Calculated properties

Calculations on an O vacancy with added N near the interface of amorphous SiO2 on amorphous InGaZnO4 (model 2) (1.2 Å into the amorphous InGaZnO4 from interface 1) with HSE06 (remark: one site in one model; the defect moves or rebonds away from this site; a nearby site is lower; a lower structure may be missing; not checked against measurements) yield a binding energy (positive if bound) relative to a free N atom (charge +2 before and after) of 1.53 eV, a binding energy (positive if bound) relative to a free N atom (Fermi level at mid-gap of amorphous InGaZnO4) of 1.86 eV and a binding energy (positive if bound) relative to a free N atom (Fermi level at the CBM of amorphous InGaZnO4) of 3.75 eV. Calculations on oxygen-vacancy–nitrogen complex near the interface of an amorphous Al2O3 film on amorphous InGaZnO4 (0.6 Å deep in a-Al2O3, measured from interface 1) with r²SCAN (remark: one site in one model; a lower structure may be missing; includes a wider rearrangement of the stack; not checked against measurements) yield a binding energy (positive if bound) relative to a free N atom (charge +2 before and after) of 1.13 eV and a binding energy (positive if bound) relative to a free N atom (Fermi level at mid-gap of amorphous InGaZnO4) of 1.13 eV. With r²SCAN, we obtain for oxygen-vacancy–nitrogen complex near the interface of an amorphous HfO2 film on amorphous InGaZn4O7 (1.8 Å deep in a-InGaZn4O7, measured from interface 1) (remark: one site in one model; a lower structure may be missing; not checked against measurements) a binding energy (positive if bound) relative to a free N atom (Fermi level at the CBM of amorphous InGaZn4O7) of 2.35 eV. With HISS, we obtain for oxygen-vacancy–nitrogen complex near the interface of an amorphous HfO2 film on amorphous InGa3Zn2O8 (2.5 Å deep in a-InGa3Zn2O8, measured from interface 1) (remark: one site in one model; includes a wider rearrangement of the stack; a lower structure may be missing; its depth differs with its charge; not checked against measurements) a binding energy (positive if bound) relative to a free N atom (Fermi level at the VBM of amorphous InGa3Zn2O8) of 8.43 eV and a binding energy (positive if bound) relative to a free N atom (Fermi level at mid-gap of amorphous InGa3Zn2O8) of 4.62 eV. Calculations on an O vacancy with added N near the interface of amorphous Al2O3 on amorphous InGaZn4O7 (5.2 Å into the amorphous Al2O3 from interface 1) with r²SCAN (remark: one site in one model; a nearby site is lower; a lower state of another sort isn't counted; includes a wider rearrangement of the stack; a lower structure may be missing; not checked against measurements) yield a binding energy (positive if bound) relative to a free N atom (Fermi level at the VBM of amorphous InGaZn4O7) of 1.71 eV, a binding energy (positive if bound) relative to a free N atom (Fermi level at mid-gap of amorphous InGaZn4O7) of 2.37 eV and a binding energy (positive if bound) relative to a free N atom (Fermi level at the CBM of amorphous InGaZn4O7) of 3.36 eV. With HISS, we obtain for oxygen-vacancy–nitrogen complex near the interface of an amorphous Al2O3 film on amorphous InGa3Zn2O8 (1.1 Å deep in a-InGa3Zn2O8, measured from interface 1) (remark: one site in one model; not checked against measurements) a binding energy (positive if bound) relative to a free N atom (charge 0 before and after) of 4.89 eV. With HSE06, we obtain for oxygen-vacancy–nitrogen complex near the interface of an amorphous HfO2 film on amorphous In3GaZn2O8 (2.9 Å deep in a-In3GaZn2O8, measured from interface 1) (remark: one site in one model; not checked against measurements) a binding energy (positive if bound) relative to a free N atom (charge +1 before and after) of 2.83 eV and a binding energy (positive if bound) relative to a free N atom (charge 0 before and after) of 3.42 eV. With HISS, we obtain for an O vacancy with added N near the interface of amorphous Al2O3 on bixbyite In2O3(001) (1.2 Å into the amorphous Al2O3 from interface 1) (remark: one site in one model; a lower structure may be missing; not checked against measurements) a binding energy (positive if bound) relative to a free N atom (charge +2 before and after) of 1.06 eV, a binding energy (positive if bound) relative to a free N atom (Fermi level at the VBM of bixbyite In2O3) of 2.91 eV, a binding energy (positive if bound) relative to a free N atom (Fermi level at mid-gap of bixbyite In2O3) of 1.14 eV and a binding energy (positive if bound) relative to a free N atom (Fermi level at the CBM of bixbyite In2O3) of 3.48 eV.